{"formula": "Ag3HgLi12", "sg": "Pm-3m", "xc": "PBE+D3", "remark": "doubtful: it includes the strain energy of another functional's geometry", "heat of formation [eV atom⁻¹]": -0.19}
{"formula": "Cu3MgCd2P4", "sg": "P-42m", "xc": "LDA", "remark": "doubtful: it includes the strain energy of another functional's geometry", "heat of formation [eV atom⁻¹]": 0.09}
{"formula": "W2Se3S", "sg": "Cm", "xc": "r2SCAN", "remark": "doubtful: it includes the strain energy of another functional's geometry", "heat of formation [eV atom⁻¹]": -0.67}
{"formula": "calcium orthogermanate", "sg": "P2_1/c", "xc": "PW91", "remark": "doubtful: it includes the strain energy of another functional's geometry", "heat of formation [eV atom⁻¹]": -2.63}
{"formula": "Sr2TiNbO6", "sg": "I4/m", "xc": "AM05", "heat of formation [eV atom⁻¹]": -3.16}
{"formula": "ZnCuSi2O6", "sg": "Cm", "xc": "PBEsol", "heat of formation [eV atom⁻¹]": -1.85}
{"formula": "K3AuGe4", "sg": "Pmmn", "xc": "WC", "remark": "doubtful: it includes the strain energy of another functional's geometry", "heat of formation [eV atom⁻¹]": -0.26}
{"formula": "TaNb5N10", "sg": "Cm", "xc": "MACE-MPA-0 (machine-learned potential)", "heat of formation [eV atom⁻¹]": -0.87}
{"formula": "nisbite (nickel diantimonide)", "xc": "PBEsol", "remark": "doubtful: it includes the strain energy of another functional's geometry", "heat of formation [eV atom⁻¹]": -0.23, "experiment": "formation enthalpy -74.1 kJ/mol, or -0.256 eV/atom (ε)"}
{"formula": "Fe2CoNiB2", "sg": "Fmm2", "xc": "PBE", "heat of formation [eV atom⁻¹]": -0.25}
{"formula": "In3AlN4", "sg": "P3m1", "xc": "PBE", "remark": "doubtful: it includes the strain energy of another functional's geometry", "heat of formation [eV atom⁻¹]": -0.19}
{"formula": "Co4Ag3Pd", "sg": "R-3m", "xc": "PBEsol", "heat of formation [eV atom⁻¹]": 0.37}
{"formula": "CsRbPtCl6", "sg": "F-43m", "xc": "r2SCAN", "heat of formation [eV atom⁻¹]": -1.49}
{"formula": "NbMo2WS3Se5", "sg": "Pm", "xc": "LDA", "heat of formation [eV atom⁻¹]": -0.88}
{"formula": "WMo3Te6S2", "sg": "Pm", "xc": "PW91", "remark": "doubtful: it includes the strain energy of another functional's geometry", "heat of formation [eV atom⁻¹]": -0.37}
{"formula": "Zr2Pt2SiGe3", "sg": "Pmm2", "xc": "MACE-MPA-0 (machine-learned potential)", "heat of formation [eV atom⁻¹]": -0.63}
{"formula": "MoReS4", "sg": "Cm", "case": "2D sheet, layer number N = 1", "xc": "LDA", "heat of formation [eV atom⁻¹]": -0.78}
{"formula": "TaMoN", "sg": "P4/nmm", "xc": "PET-MAD-S 1.6 (machine-learned potential)", "heat of formation [eV atom⁻¹]": -0.89}
{"formula": "Mo2SeTe3", "sg": "Pmn2_1", "xc": "r²SCAN+rVV10", "remark": "doubtful: it includes the strain energy of another functional's geometry", "heat of formation [eV atom⁻¹]": -0.40}
{"formula": "Ge5SiP6", "sg": "Cm", "xc": "PBE+D3", "remark": "doubtful: it includes the strain energy of another functional's geometry", "heat of formation [eV atom⁻¹]": -0.03}
{"formula": "Ca2PtZn", "sg": "Amm2", "xc": "PBEsol", "remark": "doubtful: it includes the strain energy of another functional's geometry", "heat of formation [eV atom⁻¹]": -0.58}
{"formula": "SnSi5N8", "sg": "Pm", "xc": "PBEsol", "heat of formation [eV atom⁻¹]": -0.93}
{"formula": "In2TeSe", "sg": "R3m", "case": "2D sheet, layer number N = 1", "xc": "PBEsol+D3(BJ)", "remark": "doubtful: it includes the strain energy of another functional's geometry", "heat of formation [eV atom⁻¹]": -0.18}
{"formula": "scandium tantalate", "sg": "Cmc2_1", "xc": "PBEsol", "heat of formation [eV atom⁻¹]": -3.13}